Simulation summary

formula	space group	method	electric field gradient Vzz at Pt [×10²¹ V/m²]	quadrupole asymmetry parameter for platinum
HfPdPt	P-3m1	r2SCAN meta-GGA	23.7	0.00